{"formula": "As2P9Sb", "sg": "No. 1", "xc": "rVV10", "mean interatomic distance between antimony and its 3 nearest neighbouring atoms [Å]": 2.617}
{"formula": "Cd4SbAs3Br4", "sg": "Cm", "xc": "rVV10", "mean interatomic distance between antimony and its 3 nearest neighbouring atoms [Å]": 2.761, "mean interatomic distance between arsenic and its 3 nearest neighbouring atoms [Å]": 2.624}
{"formula": "ordered Ba0.5Sr0.5AgSb0.25As0.75", "sg": "No. 8", "xc": "HSE06", "mean interatomic distance between antimony and its 3 nearest neighbouring atoms [Å]": 2.749, "mean interatomic distance between arsenic and its 3 nearest neighbouring atoms [Å]": 2.671}